Q: What does transition-state theory on optB88-vdW//r2SCAN+rVV10 give for MoOCl4 adsorbed on W(110), with half a layer of O in threefold hollows (2×1) (1.13 nm² cell) (remark: not checked against measurements; a structure isn't fully relaxed; includes a rearrangement of the surface)?
A: The Arrhenius activation energy of molecular desorption (250 °C) is 2.27 eV, the log10 of the rate constant of molecular desorption in s⁻¹ (150 °C) is -8.5, the log10 of the rate constant of molecular desorption in s⁻¹ (250 °C) is -3.3, the log10 of the rate constant of molecular desorption in s⁻¹ (350 °C) is 0.2 and the log10 of the rate constant of molecular desorption in s⁻¹ (450 °C) is 2.7.

Q: What does transition-state theory on optB88-vdW//r2SCAN+rVV10 give for the reaction [C4H9S]* + Hf(NMe2)4 → NMe2* + [C4H9S]Hf(NMe2)3 (Hf(NMe2)4 = tetrakis(dimethylamido)hafnium) at a full inhibitor layer of butanethiol (bound by BuSH → C4H9S* + H*; 3.6 per nm²) on clean CoSi2(111) terminated by a Si-Co-Si trilayer (cell footprint 1.10 nm², gas pressure set to 10 Pa) (remark: not checked against measurements; a higher saddle may lie on the way; from a constrained structure, not a true saddle; the true top may be higher; with estimated vibrations)?
A: The log10 of the net rate per site in s⁻¹, ignoring competing reactions (150 °C) is -39.5, the log10 of the net rate per site in s⁻¹, ignoring competing reactions (250 °C) is -33.4 and the log10 of the net rate per site in s⁻¹, ignoring competing reactions (350 °C) is -29.3.

Q: What does transition-state theory on rev-vdW-DF2//r2SCAN+rVV10 give for the reaction Mo(CO)6 → Mo(CO)5* + CO* at a full inhibitor layer of acetic acid (bound by AcOH → C2H3O2* + ½ H2; 5.6 per nm²) on TiN (100), bare (cell footprint 1.78 nm², gas pressure set to 10 Pa) (remark: not checked against measurements; with estimated vibrations)?
A: The log10 of the rate constant of the reaction from the adsorbed state in s⁻¹ (250 °C) is -5.0.

Task: estimate the transition-state theory on HSE06-D3(BJ)//r2SCAN+rVV10 result for the reaction O-H* + MoCl5 → O-MoCl4* + HCl at a full inhibitor layer of octylphosphonic acid (bound by OctPO3H2 → OctPO3H2*; 4.5 per nm²), less one molecule per cell, on amorphous Al2O3 with 7.2 OH per nm² (1.11 nm² cell, gas at 10 Pa) (remark: not checked against measurements; a product has no bond to the surface, and might desorb; a surface atom is drawn up, over an unknown barrier; from a constrained structure, not a true saddle; one patch of a glass that a learned potential made; the reference layer relaxed to a lower form; the slab has a lower form; the true top may be higher; with estimated vibrations).
Answer: log10 of the net rate per site in s⁻¹, ignoring competing reactions (250 °C) -6.0, log10 of the net rate per site in s⁻¹, ignoring competing reactions (400 °C) -5.2 and log10 of the net rate per site in s⁻¹, ignoring competing reactions (550 °C) -4.6

Task: estimate the r2SCAN+rVV10 result for the reaction [C6H5N]H* + Hf(NMe2)4 → [C6H5N]Hf(NMe2)3* + HNMe2 (Hf(NMe2)4 = tetrakis(dimethylamido)hafnium) at a full inhibitor layer of aniline (bound by aniline → C6H6N* + ½ H2; 3.0 per nm²) on bare rhodium(111) (lateral cell area: 0.99 nm²) (remark: r2SCAN+rVV10's magnetism here may be an artefact).
Answer: Bader charge of the reacting H atom at the transition state 0.46 e and Bader charge of the reacting Hf atom at the transition state 2.47 e

Q: What does optB88-vdW//r2SCAN+rVV10 give for tetraisopropoxohafnium adsorbed on a full inhibitor layer of (dimethylamino)trimethylsilane (bound by SiMe3(NMe2) + H* → SiC3H9* + C2H7N; 2.5 per nm²) on amorphous HfO2 with 6.7 OH per nm² (1.19 nm² cell) (remark: not checked against measurements; crowded by its periodic images; one patch of a glass that a learned potential made)?
A: The molecular adsorption energy (negative if bound) is -1.46 eV.

Task: estimate the transition-state theory on ωB97M-V//r2SCAN+rVV10 result for the reaction Co(CO)2* + H2 → CoH(CO)2* + H* (with that H on an atom that held the fragment) on methylated amorphous SiO2 (a model of SiOCH), with 2.8 Si-CH3 and 1.4 OH per nm², carrying the product of O-H* + CoCp(CO)2 → O-Co(CO)2* + CpH (cell footprint 1.45 nm², gas pressure set to 10 Pa) (remark: not checked against measurements; a structure isn't fully relaxed; one patch of a glass that a learned potential made; the product can fall back, so it assumes a further step that takes 1 s; the slab may have a lower form; with estimated vibrations).
Answer: log10 of the net rate per site in s⁻¹, ignoring competing reactions (150 °C) -9.6, log10 of the net rate per site in s⁻¹, ignoring competing reactions (250 °C) -9.9, log10 of the net rate per site in s⁻¹, ignoring competing reactions (350 °C) -10.1 and log10 of the net rate per site in s⁻¹, ignoring competing reactions (450 °C) -10.3

Q: What does transition-state theory on optB88-vdW//r2SCAN+rVV10 give for the reaction Ru(PhEt)(Et-chd) → Ru(PhEt)* + Et-chd* (Ru(PhEt)(Et-chd) = (1-ethyl-1,4-cyclohexadiene)(ethylbenzene)ruthenium) at a full inhibitor layer of (dimethylamino)trimethylsilane (bound by SiMe3(NMe2) → SiC5H14N* + ½ H2; 1.9 per nm²) on bare ruthenium(0001) (cell footprint 1.57 nm², gas pressure set to 10 Pa) (remark: not checked against measurements; from a constrained structure, not a true saddle; the inhibitors move aside, over an unknown barrier; with estimated vibrations)?
A: The Arrhenius activation energy of the reaction from the adsorbed state (250 °C) is 2.75 eV and the log10 of the rate constant of the reaction from the adsorbed state in s⁻¹ (250 °C) is -11.5.